DFT results

formula	case	method	remark	reacting Si–Br bond distance at the saddle point [Å]	reacting Mo–O bond distance at the saddle point [Å]	reacting Si–O bond distance at the saddle point [Å]	reacting Mo–Br bond distance at the saddle point [Å]
OH-terminated amorphous SiO$_2$ (4.1 OH nm⁻²)	reaction O-[C3H9Si]* + MoO2Br2 → O-MoO2Br* + [C3H9Si]Br at a full inhibitor layer of (dimethylamino)trimethylsilane (bound by SiMe3(NMe2) + H* → SiC3H9* + C2H7N; 2.8 per nm²), less one molecule per cell,, 1.45 nm² surface unit cell	r²SCAN+rVV10	one patch of a glass that a learned potential made; the slab has a lower form	2.70	2.10	2.19	2.62